Simulation summary

Task: estimate the r2SCAN result for a Zr₃Re₂Si₃C(112̄0) slab (P6₃/mcm).
Answer: E_vac − E_F 4.32 eV

Q: What does r2SCAN+rVV10 give for a La₃CTe(210) slab (Pm3̄m)?
A: The E_vac − E_F is 2.61 eV.

Task: estimate the r2SCAN result for a CoIrSi₂(101) slab (P2₁/m) (no spin).
Answer: E_vac − E_F 5.10 eV

Q: What does r2SCAN+rVV10 give for a LuPd(010) slab (Cmcm)?
A: The E_vac − E_F is 3.34 eV.

Task: estimate the r2SCAN result for a MgNi₂Ga(210) slab (Fm3̄m) (no spin).
Answer: E_vac − E_F 3.91 eV

Task: estimate the r2SCAN result for the (011) surface of RhAs (Pnma).
Answer: E_vac − E_F 4.88 eV

Task: estimate the PBEsol result for the (131) surface of PdPtInPb (Cmcm).
Answer: E_vac − E_F 4.44 eV

Q: What does r2SCAN give for the (01-12) surface of NiAlSi (R-3m) (no spin)?
A: The E_vac − E_F is 4.79 eV.

Q: What does r2SCAN give for a Ta₂NiRu(221) slab (Cmcm)?
A: The E_vac − E_F is 4.48 eV.

Task: estimate the PBEsol result for a Ta₂ReZn(111) slab (Fm3̄m).
Answer: E_vac − E_F 4.34 eV

Q: What does r2SCAN give for a KGd₂H₂S₂(011̄5) slab (R3̄m)?
A: The E_vac − E_F is 2.73 eV.

Task: estimate the r2SCAN+rVV10 result for a CsCu₇(001) slab (C2/m).
Answer: E_vac − E_F 2.05 eV

Task: estimate the PBEsol result for a Zr₄SnB₂N₂(0001) slab (P6̄m2).
Answer: E_vac − E_F 4.81 eV

Q: What does r2SCAN give for a LaAlSi₂(011̄3) slab (P3̄m1)?
A: The E_vac − E_F is 3.95 eV.

Q: What does r2SCAN give for a HfZr₃N₂(0001) slab (P3̄m1)?
A: The E_vac − E_F is 4.36 eV.

Task: estimate the r2SCAN result for a Ta₂Co₃Al(112̄0) slab (P6₃/mmc).
Answer: E_vac − E_F 4.35 eV

Task: estimate the r2SCAN result for a Hf₂TiW₃(0001) slab (P6₃/mmc).
Answer: E_vac − E_F 2.82 eV

Q: What does r2SCAN give for a Ba₂Ag₂O₅(130) slab (Pbam)?
A: The E_vac − E_F is 4.32 eV.

Task: estimate the r2SCAN result for a HoPdGa₂(010) slab (Cmcm) (another cut).
Answer: E_vac − E_F 4.44 eV

Task: estimate the r2SCAN result for a Zr₂Mo₃C₅(010) slab (Cmcm).
Answer: E_vac − E_F 3.72 eV

Task: estimate the r2SCAN result for a Hf₄AsN₄Te(100) slab (P2/c).
Answer: E_vac − E_F 5.20 eV

Task: estimate the PBEsol result for the (100) surface of LiTaGa2 (P4/mmm).
Answer: E_vac − E_F 3.69 eV

Q: What does r2SCAN give for a Sc₂SiAs(010) slab (Cmcm)?
A: The E_vac − E_F is 4.33 eV.

Q: What does r2SCAN give for a Ni₂Ga₂Ge(112̄0) slab (P3̄m1) (no spin)?
A: The E_vac − E_F is 4.71 eV.

Task: estimate the r2SCAN result for a Pd₂Cu₃Hg₂(110) slab (I4mm).
Answer: E_vac − E_F 4.61 eV

Task: estimate the r2SCAN result for a TiCo₅(113) slab (P4/mmm).
Answer: E_vac − E_F 4.91 eV

Task: estimate the r2SCAN result for a ZrGa₂(213̄0) slab (P6₃/mmc).
Answer: E_vac − E_F 4.01 eV

Task: estimate the r2SCAN result for a Ni₃Ga₂GeSi₃(031) slab (Pmmn) (no spin).
Answer: E_vac − E_F 4.77 eV

Q: What does r2SCAN give for a SrNi₂B₂C(112) slab (I4/mmm) (no spin)?
A: The E_vac − E_F is 3.51 eV.

Q: What does r2SCAN give for the (11-2) surface of CuAg3Au2 (C2/m)?
A: The E_vac − E_F is 4.71 eV.

Q: What does r2SCAN give for a Rh₇Sn(110) slab (Fm3̄m)?
A: The E_vac − E_F is 4.56 eV.

Task: estimate the r2SCAN result for a Zr₃Ta₂Ga₃C(111) slab (Cmcm).
Answer: E_vac − E_F 3.47 eV